Calculated properties

compound & space group & system & method & remark & result \\
\hline
SnGe5 & P-4m2 & Al substituting for Ge (site 3 of 6), 1 in 20 & DFT (PBEsol) & - & average DOS within approximately ±0.4 eV of the Fermi level 0.161 states/eV per atom \\
WAs2 & C2/m & neutral K interstitial, 36-atom cell & r2SCAN meta-GGA & - & average DOS within approximately ±0.4 eV of the Fermi level 0.396 states/eV per atom \\
ordered Hf$_{0.5}$Ti$_{0.5}$Al$_{2}$ & F$\bar{4}$3m & Pb$_{\mathrm{Al}}$ defect, 1/32 substitution & HSE06 hybrid DFT & - & average DOS within approximately ±0.4 eV of the Fermi level 0.319 states/eV per atom \\
Zr8Cu2FeNi & P422 & - & r2SCAN meta-GGA & - & average DOS within approximately ±0.4 eV of the Fermi level 1.168 states/eV per atom; alloy formation enthalpy from the I422 parent compounds Zr$_{4}$CuNi and Zr$_{4}$CuFe -0.057 meV per atom \\
Ca2ZnNAs & P4/mmm & P substituting for As, 12.5% P & r2SCAN meta-GGA & - & average DOS within approximately ±0.4 eV of the Fermi level 0.089 states/eV per atom \\
Fe$_{4}$MnSc & F$\bar{4}$3m & Al$_{\mathrm{Fe}}$ defect, 1/16 substitution & HSE12s & doubtful: the run may have ended in a false, metastable or unconverged electronic or spin state & average DOS within approximately ±0.4 eV of the Fermi level 0.527 states/eV per atom; spin polarization near the Fermi level -36.37 %; total magnetic moment per cell 61.71 Bohr magnetons; maximum site-projected spin moment 4.529 Bohr magnetons \\
BRh$_{6}$Sn$_{4}$ & P6$_{3}$/mmc & neutral v$_{\mathrm{Rh}}$ defect, 44 atoms/cell & HSEsol & - & average DOS within approximately ±0.4 eV of the Fermi level 0.211 states/eV per atom \\
OPb$_{2}$Ti$_{3}$V$_{3}$ & P1 & - & DFT (PBEsol) & - & average DOS within approximately ±0.4 eV of the Fermi level 0.771 states/eV per atom; alloy formation enthalpy from the P$\bar{3}$m1 parent compounds Ti$_{6}$Pb$_{2}$O and V$_{6}$Pb$_{2}$O -15.29 meV per atom \\